First-principles data

We ran DFT (PBE) on monoclinic ordered LiCl<sub>0.75</sub>Br<sub>0.25</sub> in C2/m, monoclinic and found that its atomic volume is 18.1 Å³ per atom.
We ran PBE+U on monoclinic LiFeAs<sub>2</sub>O<sub>7</sub> in C2, monoclinic and found that its formation energy from the elements is -1.83 eV per atom.